Computed values

Within MS2, diantimony pentaselenide (Sb₂Se₅) (space group Fdd2) (remark: doubtful: it includes the strain energy of another functional's geometry) is found to have a ΔH_f of -0.07 eV atom⁻¹.

Within EAM (force field), TaW (space group Cmmm) (-1.2% biaxial strain in the (001) plane) is found to have an atomic volume of 16.5 Å³ per atom.

Within PET-OMat-S (machine-learned potential), CuPt-ordered In2SbAs (space group R3m) (-1.2% biaxial strain in the (0001) plane) is found to have an atomic volume of 32.5 Å³ per atom.

Within PBE+U, Na₂V₉O₁₉ (space group C2/m) is found to have an atomic volume of 11.8 Å³ per atom.

Ge₂SbGaTe₅ (space group P3m1) (+1.5% biaxial strain in the (0001) plane) was studied in rev-vdW-DF2, where its a equals 4.255 Å, its lattice constant c equals 16.43 Å, its crystal density equals 6.285 g/cc, its average nearest-neighbour interatomic distance equals 2.942 Å, its min. Te–1NN distance equals 2.807 Å and its maximum distance from Te to its first-shell neighbors equals 3.203 Å.

β-tin germanium (space group I4₁/amd) was studied in DFT (LDA) (remark: doubtful: it includes the strain energy of another functional's geometry), where its ΔE relative to the 2H diamond structure equals 157.5 meV per atom.

A 2D sheet of HfSTe (+1.2% biaxial strain in its plane) was studied in DFT-PBEsol, where its average nearest-neighbour interatomic distance equals 2.643 Å, its distance between the outermost atomic planes equals 3.156 Å, its min. S–1NN distance equals 2.524 Å and its maximum distance from S to its first-shell neighbors equals 2.524 Å.

HfNbCN (space group P4/mmm) was studied in DFT-PBEsol, where its electronic density of states near the Fermi level (within about 0.2 eV) equals 0.351 states/eV per atom and its average Fermi velocity equals 8.196 10⁵ m/s.